1. free pair of neutral cesium and tungsten atoms, lowest electronic state found, relative to the separated-atom limit: scalar-relativistic MP2 (remark: not checked against measurements) V(r = 0.4 Å) 8621.3 eV, V(r = 0.8 Å) 810.6 eV, V(r = 0.9 Å) 505.0 eV, V(r = 1 Å) 324.0 eV, V(r = 1.1 Å) 211.2 eV
2. an isolated pair of neutral Na and Se atoms, lowest electronic state found, relative to the separate atoms: scalar-relativistic Hartree-Fock (remark: not checked against measurements) V(r = 0.5 Å) 766.6 eV, V(r = 0.6 Å) 452.7 eV, V(r = 0.7 Å) 268.0 eV, V(r = 0.8 Å) 158.8 eV, V(r = 0.9 Å) 97.16 eV, V(r = 1 Å) 61.94 eV
3. free pair of neutral nitrogen and molybdenum atoms, lowest electronic state found, relative to the separated-atom limit: scalar-relativistic ωB97M-V (remark: not checked against measurements) V(r = 0.45 Å) 823.6 eV, V(r = 0.5 Å) 611.7 eV, V(r = 0.6 Å) 349.0 eV, V(r = 0.7 Å) 199.1 eV, V(r = 0.8 Å) 110.3 eV, V(r = 0.9 Å) 59.82 eV
4. free pair of neutral molybdenum and xenon atoms, lowest electronic state found, relative to the separated-atom limit: scalar-relativistic PBE0 (remark: not checked against measurements) V(r = 2.4 Å) 1.655 eV, V(r = 2.6 Å) 0.812 eV, V(r = 2.8 Å) 0.405 eV, V(r = 3 Å) 0.205 eV, V(r = 3.25 Å) 0.087 eV, V(r = 3.5 Å) 0.034 eV
5. an isolated pair of neutral Cu and Cd atoms, lowest electronic state found, relative to the separate atoms: scalar-relativistic PBE0 (remark: not checked against measurements) V(r = 1.3 Å) 40.59 eV, V(r = 1.4 Å) 25.74 eV, V(r = 1.5 Å) 16.26 eV, V(r = 1.6 Å) 10.16 eV, V(r = 1.8 Å) 3.654 eV, V(r = 2 Å) 0.939 eV
6. an isolated pair of neutral Al and Ni atoms, lowest electronic state found, relative to the separate atoms: scalar-relativistic LDA (remark: not checked against measurements) V(r = 0.5 Å) 712.8 eV, V(r = 0.6 Å) 408.4 eV, V(r = 0.7 Å) 244.9 eV, V(r = 0.8 Å) 144.4 eV, V(r = 0.9 Å) 84.05 eV, V(r = 1 Å) 49.11 eV
7. free pair of neutral cesium and iridium atoms, lowest electronic state found, relative to the separated-atom limit: scalar-relativistic Hartree-Fock (remark: not checked against measurements; lacks spin-orbit coupling, which matters here) V(r = 1.2 Å) 141.4 eV, V(r = 1.3 Å) 90.94 eV, V(r = 1.4 Å) 58.82 eV, V(r = 1.5 Å) 38.15 eV, V(r = 1.6 Å) 24.74 eV, V(r = 1.8 Å) 10.50 eV
8. free pair of neutral silver and lanthanum atoms, lowest electronic state found, relative to the separated-atom limit: scalar-relativistic Hartree-Fock (remark: not checked against measurements) V(r = 0.35 Å) 9581.9 eV, V(r = 0.4 Å) 6684.3 eV, V(r = 0.45 Å) 4817.2 eV, V(r = 0.5 Å) 3550.0 eV, V(r = 0.6 Å) 1981.7 eV, V(r = 0.7 Å) 1159.7 eV
9. an isolated pair of neutral La and Pt atoms, lowest electronic state found, relative to the separate atoms: scalar-relativistic LDA (remark: not checked against measurements; lacks spin-orbit coupling, which matters here) V(r = 2 Å) -6.328 eV, V(r = 2.2 Å) -7.759 eV
10. an isolated pair of neutral Ta and Au atoms, lowest electronic state found, relative to the separate atoms: scalar-relativistic Hartree-Fock (remark: not checked against measurements) V(r = 1 Å) 306.8 eV
11. free pair of neutral rhodium and tantalum atoms, lowest electronic state found, relative to the separated-atom limit: scalar-relativistic MP2 (remark: not checked against measurements; lacks spin-orbit coupling, which matters here; far from CCSD(T), as second order isn't enough) V(r = 1.4 Å) 21.74 eV, V(r = 1.5 Å) 9.238 eV, V(r = 1.6 Å) 1.633 eV, V(r = 1.8 Å) -5.487 eV, V(r = 2 Å) -7.224 eV
12. free pair of neutral antimony and hafnium atoms, lowest electronic state found, relative to the separated-atom limit: scalar-relativistic Hartree-Fock (remark: not checked against measurements; lacks spin-orbit coupling, which matters here) V(r = 1.8 Å) 12.69 eV, V(r = 2 Å) 5.139 eV, V(r = 2.2 Å) 1.686 eV, V(r = 2.4 Å) 0.387 eV